Compound; System; Method; Remark; Result
near-interfacial V_O defect with one Cl atom added, a-Al2O3 on a-InGa3Zn2O8; depth in a-InGa3Zn2O8 = 0.3 Å, relative to interface 1; HISS; "one site in one model; includes a wider rearrangement of the stack; a lower structure may be missing; not checked against measurements"; "dissociation energy for release of a free Cl atom, EF = E_VBM of a-InGa3Zn2O8 -1.11 eV; binding energy of Cl relative to a free Cl atom (positive if bound), Fermi level at midgap of amorphous InGa3Zn2O8 0.79 eV"
an O vacancy with added Cl near the interface of amorphous HfO2 on amorphous In2O3; 0.6 Å into the amorphous In2O3 from interface 1; r2SCAN; "one site in one model; not checked against measurements"; energy gain on capture of a free Cl atom (positive if bound) without change of the charge state +1 3.43 eV
a Ga dangling bond (backed by three N) with added Cl near the interface of Al2SiO5 on GaN(0001); 0.8 Å into the GaN from interface 1, the Ga face, (0001), of GaN against Al2SiO5; r2SCAN; "one site in one model; the site was built around H, so may be tight; a lower structure may be missing; includes a wider rearrangement of the stack; not checked against measurements"; energy gain on capture of a free Cl atom (positive if bound) without change of the charge state +1 -0.07 eV
near-interfacial V_O defect with one Cl atom added, a-SiO2 on a-InGaZnO4; depth in a-InGaZnO4 = 6.4 Å, relative to interface 1; HSE06; "one site in one model; a nearby site is lower; a lower state of another sort isn't counted; a lower structure may be missing; not checked against measurements"; "dissociation energy for release of a free Cl atom, EF = E_VBM of a-InGaZnO4 0.61 eV; binding energy of Cl relative to a free Cl atom (positive if bound), Fermi level at midgap of amorphous InGaZnO4 1.92 eV; binding energy with respect to atomic Cl (positive = exothermic binding) at EF = EC of amorphous InGaZnO4 3.23 eV"
Si_3≡Si• + Cl near the HfO2/Si(001) interface; distance from interface 2 0.7 Å, within Si, underside (001) face adjoining HfO2; HSE06; "one site in one model; the site was built around H, so may be tight; a lower structure may be missing; the passivant also bonds to other atoms; not checked against measurements"; "energy gain on capture of a free Cl atom (positive if bound) without change of the charge state 0 4.13 eV; binding energy Eb with respect to a free Cl atom (EF at the Si VBM, Eb > 0 if bound) 4.13 eV; dissociation energy to release a free Cl atom with the Fermi level at midgap of Si (positive if bound) 3.62 eV; binding energy Eb with respect to a free Cl atom (EF at the Si CBM, Eb > 0 if bound) 3.06 eV"
an As dangling bond (backed by one As, one Ga and one In) with added Cl near the interface of Al2O3 on As-terminated In0.5Ga0.5As(001); 0.9 Å into the In0.5Ga0.5As from interface 1, the upper As-terminated (001) face of In0.5Ga0.5As against Al2O3; HISS; "one site in one model; the site was built around H, so may be tight; a lower structure may be missing; the passivant doesn't stay bonded at the defect; the defect moves or rebonds away from this site; not checked against measurements"; "energy gain on capture of a free Cl atom (positive if bound) without change of the charge state -1 3.05 eV; energy released on binding a free Cl atom with the Fermi level in the middle of the In0.5Ga0.5As band gap 3.05 eV; Cl removal energy referenced to the free atom at EF = Ev + Eg of In0.5Ga0.5As (positive if bound) 3.31 eV"
vacant O site with chlorine introduced, located close to where amorphous Al2O3 meets the (001) face of bixbyite In2O3; depth in a-Al2O3 = 0.1 Å, relative to interface 1; HISS; "one site in one model; includes a wider rearrangement of the stack; not checked against measurements"; "energy gain on capture of a free Cl atom (positive if bound) without change of the charge state +1 2.61 eV; E_bind(Cl) (isolated-atom reference, exothermic positive, EF = E_CBM of bixbyite In2O3) 2.05 eV"
near-interfacial V_O defect with one Cl atom added, a-Al2O3 on a-InGaZnO4; depth in a-InGaZnO4 = 6.4 Å, relative to interface 1; HSE06; "one site in one model; includes a wider rearrangement of the stack; not checked against measurements"; energy gain on capture of a free Cl atom (positive if bound) without change of the charge state +1 3.09 eV
near-interface Si dangling bond (Ge, O and Si back bonds) with extra Cl in HfO2/SiO2/Si0.5Ge0.5(001) (Si0.5Ge0.5 strained to Si); interface 1 (upper (001) face of Si0.5Ge0.5 under SiO2), 0.6 Å into Si0.5Ge0.5; r2SCAN; "one site in one model; the site was built around H, so may be tight; a lower structure may be missing; not checked against measurements"; "energy gain on capture of a free Cl atom (positive if bound) without change of the charge state 0 3.97 eV; binding energy relative to an isolated Cl atom (positive if bound) with the Fermi level at the valence band maximum of Si0.5Ge0.5 3.97 eV; energy released on binding a free Cl atom with the Fermi level in the middle of the Si0.5Ge0.5 band gap 3.97 eV; Cl removal energy referenced to the free atom at EF = Ev + Eg of Si0.5Ge0.5 (positive if bound) 3.97 eV"
Si dangling bond (backed by three Si) with added Cl near the interface of nitrided SiO2 on Si(001); located in Si, interface 1 at a distance of 1.4 Å; HISS; "one site in one model; the site was built around H, so may be tight; a lower structure may be missing; not checked against measurements"; "energy gain on capture of a free Cl atom (positive if bound) without change of the charge state 0 3.81 eV; binding energy Eb with respect to a free Cl atom (EF at the Si VBM, Eb > 0 if bound) 3.78 eV; dissociation energy to release a free Cl atom with the Fermi level at midgap of Si (positive if bound) 3.81 eV; binding energy Eb with respect to a free Cl atom (EF at the Si CBM, Eb > 0 if bound) 3.57 eV"
O vacancy with added Cl near the interface of orthorhombic Hf0.5Zr0.5O2(100) on amorphous SiO2; d = 0.7 Å from interface 1, in the o-Hf0.5Zr0.5O2 region; r2SCAN; "one site in one model; not checked against measurements"; "energy gain on capture of a free Cl atom (positive if bound) without change of the charge state +1 3.35 eV; energy gain on capture of a free Cl atom (positive if bound) without change of the charge state 0 3.08 eV; binding energy (positive if bound) relative to a free Cl atom (Fermi level at the VBM of orthorhombic Hf0.5Zr0.5O2) -0.22 eV; binding energy (positive if bound) relative to a free Cl atom (Fermi level at mid-gap of orthorhombic Hf0.5Zr0.5O2) 2.00 eV; binding energy (positive if bound) relative to a free Cl atom (Fermi level at the CBM of orthorhombic Hf0.5Zr0.5O2) 3.08 eV"
an O vacancy with added Cl near the interface of amorphous Al2O3 on amorphous In3GaZn2O8; 0.4 Å into the amorphous In3GaZn2O8 from interface 1; HISS; "one site in one model; a lower structure may be missing; not checked against measurements"; "dissociation energy for release of a free Cl atom, EF = E_VBM of a-In3GaZn2O8 0.02 eV; binding energy of Cl relative to a free Cl atom (positive if bound), Fermi level at midgap of amorphous In3GaZn2O8 1.62 eV; binding energy with respect to atomic Cl (positive = exothermic binding) at EF = EC of amorphous In3GaZn2O8 3.21 eV"